First-principles data

elementary step CH₃C* + * → CH₃* + C* on Ru(101̄1)
functional: r2SCAN+rVV10//rev-vdW-DF2
remark: the same calculation in rev-vdW-DF2 missed its lab check
Ea from the adsorbed reactant: 1.32 eV